DFT results

GGA-PBEsol run on Ni2CuSn [I4/mmm] (remark: without LO-TO splitting) finished: maximum zone-center phonon frequency (no LO-TO splitting) = 247 cm⁻¹